Formula  Space group  Theory  Result
KCu2H3Se2O10  C2/m  r2SCAN+U  m(Cu) 0.75 μ_B
Mg30ZnCrO32 (magnesium zinc chromium oxide)  #123  r2SCAN+U  m(Cr) 3.15 μ_B
Sr4Ca4Mn7FeO24  Cm  r2SCAN+U  m(Fe) 3.42 μ_B
intermetallic FePt4Au  #123  DFT (r2SCAN)  m(Fe) 3.37 μ_B
Eu2MgVO6 (europium magnesium vanadium oxide)  #12  DFT (r2SCAN)  m(Eu) 6.30 μ_B; m(V) 0.12 μ_B
intermetallic Ta2Cr3Co  #166  DFT (r2SCAN)  m(Cr) 0.59 μ_B; m(Co) 1.62 μ_B
Mg2UMoO6 (magnesium uranium molybdenum oxide)  #146  r2SCAN+U  m(U) 1.02 μ_B; m(Mo) 1.73 μ_B
Ra2AlAmO5 (radium aluminum americium oxide)  #4  DFT (r2SCAN)  m(Am) 5.27 μ_B
intermetallic Pd3Pt  #187  DFT (r2SCAN)  m(Pt) 0.40 μ_B
Al2CoFeIr2V2  #115  DFT (r2SCAN)  m(V) 0.52 μ_B; m(Fe) -2.31 μ_B; m(Co) 1.62 μ_B
Na2MoBr6 (sodium molybdenum bromide)  #148  r2SCAN+U+rVV10  m(Mo) 1.65 μ_B
Cu3ZnMn4O12 (copper zinc manganese oxide)  #204  r2SCAN+U  m(Cu) -0.62 μ_B; m(Mn) 2.56 μ_B; m(O) -0.07 μ_B